Within r²SCAN, CoFe4 in No. 12 is found to have a density of states N(E) averaged over approximately E_F ± 0.2 eV of 0.385 states/eV per atom, a spin polarization P close to the Fermi level of -34.43 % and a maximum local spin moment of 2.731 Bohr magnetons.
Bi2Sc2SeTe in No. 99 (+2% (100) biaxial strain, out-of-plane dimension fixed) was studied in GGA-PBEsol (remark: doubtful: the cell's symmetry or starting geometry may have kept it from a lower structure), where its density of states N(E) averaged over approximately E_F ± 0.2 eV equals 0.165 states/eV per atom, its strain energy equals 8.848 meV atom⁻¹ and its average in-plane stress (σ_xx + σ_yy)/2 (tensile > 0) equals 2.615 GPa.
Within AM05, PtW8 in No. 139 (at p = 16 GPa) is found to have a density of states N(E) averaged over approximately E_F ± 0.2 eV of 0.792 states/eV per atom.
Within HSE, HfFePd6 in P4/mmm (-0.8% biaxial strain in the (001) plane) is found to have a density of states N(E) averaged over approximately E_F ± 0.2 eV of 0.199 states/eV per atom, a spin polarization P close to the Fermi level of 0.67 % and a maximum local spin moment of 3.906 Bohr magnetons.
Within GGA-PBEsol, CoNiPt6 in No. 123 is found to have a density of states N(E) averaged over approximately E_F ± 0.2 eV of 1.333 states/eV per atom, a spin polarization P close to the Fermi level of -30.72 %, a maximum local spin moment of 1.972 Bohr magnetons, an element-resolved orbital moment for the most magnetic element of 0.004 Bohr magnetons, a Voigt–Reuss–Hill shear modulus of 110.0 GPa and an aggregate Young's modulus Y (VRH) of 290.7 GPa.
Within r²SCAN+SOC, Ti4CoZn3 in P4/mmm is found to have a density of states N(E) averaged over approximately E_F ± 0.2 eV of 0.694 states/eV per atom.
Within r²SCAN, Cu5Ta in No. 189 (+1% uniaxial strain parallel to [0001]) is found to have a density of states N(E) averaged over approximately E_F ± 0.2 eV of 0.389 states/eV per atom, a strain energy of 0.784 meV atom⁻¹ and a tension-positive uniaxial stress of 2.439 GPa.
moncheite (PtTe2) (-1% (0001) biaxial strain) was studied in HSE, where its density of states N(E) averaged over approximately E_F ± 0.2 eV equals 0.294 states/eV per atom, its mean Fermi speed equals 5.383 10⁵ m/s, its strain energy equals 2.785 meV atom⁻¹ and its average in-plane stress (σ_xx + σ_yy)/2 (tensile > 0) equals -1.626 GPa.
B4P2NSb in P3m1 was studied in r²SCAN, where its density of states N(E) averaged over approximately E_F ± 0.2 eV equals 0.146 states/eV per atom.
B4Co2Ti in No. 71 was studied in MS-PBEl, where its density of states N(E) averaged over approximately E_F ± 0.2 eV equals 0.358 states/eV per atom.
AlPd7 in No. 139 (lattice parameters set to Ag7Al values) was studied in GGA-PBEsol, where its density of states N(E) averaged over approximately E_F ± 0.2 eV equals 1.322 states/eV per atom.
MnPt5Ga4 in P4/mmm was studied in BEEF-vdW, where its density of states N(E) averaged over approximately E_F ± 0.2 eV equals 0.360 states/eV per atom, its spin polarization P close to the Fermi level equals -2.56 % and its maximum local spin moment equals 3.883 Bohr magnetons.
AuCo2Sn in No. 123 (+2% (100) biaxial strain, out-of-plane dimension fixed) was studied in LDA (VWN), where its density of states N(E) averaged over approximately E_F ± 0.2 eV equals 0.988 states/eV per atom, its mean Fermi speed equals 1.757 10⁵ m/s, its spin polarization P close to the Fermi level equals -69.34 % and its maximum local spin moment equals 0.662 Bohr magnetons.
Within LAK, γ''-NbNi3 is found to have a density of states N(E) averaged over approximately E_F ± 0.2 eV of 0.398 states/eV per atom and a mean Fermi speed of 4.207 10⁵ m/s.
Within DFT-LDA, AgCuCl6 in R-3 is found to have a density of states N(E) averaged over approximately E_F ± 0.2 eV of 0.985 states/eV per atom.
Within HSE, rock-salt LaSb in No. 225 is found to have a density of states N(E) averaged over approximately E_F ± 0.2 eV of 0.085 states/eV per atom.
Within GGA-PBEsol, CsFe2Sb2 in I4/mmm is found to have a density of states N(E) averaged over approximately E_F ± 0.2 eV of 0.524 states/eV per atom, a spin polarization P close to the Fermi level of 33.09 %, a single-crystal elastic constant C11 of 44.79 GPa, a single-crystal elastic constant C12 of 58.54 GPa, a single-crystal elastic constant C13 of 37.82 GPa and a single-crystal elastic constant C33 of 65.89 GPa.
Within WC+SOC, Pt5Zn in No. 123 is found to have a density of states N(E) averaged over approximately E_F ± 0.2 eV of 1.152 states/eV per atom.
Within GGA-PBEsol, AlAg in Pmma is found to have a density of states N(E) averaged over approximately E_F ± 0.2 eV of 0.186 states/eV per atom.
Within HISS, NbAu in P4/mmm (+2% biaxial strain in the (001) plane, other dimensions held) is found to have a density of states N(E) averaged over approximately E_F ± 0.2 eV of 0.516 states/eV per atom, a mean Fermi speed of 7.170 10⁵ m/s, a strain energy of 18.95 meV atom⁻¹ and an average in-plane stress (σ_xx + σ_yy)/2 (tensile > 0) of 8.247 GPa.
Al2CuInO5 in P3m1 was studied in r²SCAN+rVV10, where its density of states N(E) averaged over approximately E_F ± 0.2 eV equals 0.406 states/eV per atom, its spin polarization P close to the Fermi level equals -68.11 % and its maximum local spin moment equals 0.109 Bohr magnetons.
Pb3Se2Te2Zn in No. 25 (lattice parameters set to Hg3ZnSe2Te2 values) was studied in r²SCAN+SOC, where its density of states N(E) averaged over approximately E_F ± 0.2 eV equals 0.391 states/eV per atom.
Within r²SCAN, FeIr2Mo in No. 47 (remark: not the ground state) is found to have a density of states N(E) averaged over approximately E_F ± 0.2 eV of 0.643 states/eV per atom, a mean Fermi speed of 4.849 10⁵ m/s, a spin polarization P close to the Fermi level of -22.62 %, a Voigt–Reuss–Hill shear modulus of 151.0 GPa, an aggregate Young's modulus Y (VRH) of 385.7 GPa and a maximum local spin moment of 3.041 Bohr magnetons.
Within rev-vdW-DF2, Ge2PdPt in No. 31 (+1.5% (001) biaxial strain, out-of-plane dimension fixed) is found to have a density of states N(E) averaged over approximately E_F ± 0.2 eV of 0.279 states/eV per atom.
Within AM05, AsCu3S4 in No. 215 (+2% uniaxial strain parallel to [001]) is found to have a density of states N(E) averaged over approximately E_F ± 0.2 eV of 0.299 states/eV per atom.
Within DFT-LDA, Se2Te2VW in No. 187 is found to have a density of states N(E) averaged over approximately E_F ± 0.2 eV of 0.540 states/eV per atom, a spin polarization P close to the Fermi level of -0.91 % and a maximum local spin moment of 0.543 Bohr magnetons.
PoSc in No. 194 was studied in r²SCAN, where its density of states N(E) averaged over approximately E_F ± 0.2 eV equals 0.916 states/eV per atom.
PbTa2 in No. 139 was studied in PBEsol+SOC, where its density of states N(E) averaged over approximately E_F ± 0.2 eV equals 0.438 states/eV per atom and its mean Fermi speed equals 4.565 10⁵ m/s.
Within r²SCAN+D3(BJ), hexagonal Sb2Te (at p = 1 GPa) is found to have a density of states N(E) averaged over approximately E_F ± 0.2 eV of 0.074 states/eV per atom.
Al4CoIrRh in No. 38 (+2% (001) biaxial strain, out-of-plane dimension fixed) was studied in DFT-LDA, where its density of states N(E) averaged over approximately E_F ± 0.2 eV equals 0.467 states/eV per atom.
Within vdW-DF-C09, V6C3B in R3 is found to have a density of states N(E) averaged over approximately E_F ± 0.2 eV of 0.553 states/eV per atom.
Ag2La4Ru in No. 12 (at p = 6 GPa) was studied in GGA-PBEsol, where its density of states N(E) averaged over approximately E_F ± 0.2 eV equals 0.805 states/eV per atom.